AlS2Sb3Se4 [Cm]
functional: PET-MAD-S 1.6 (machine-learned potential)
average volume per atom: 37.7 Å³ per atom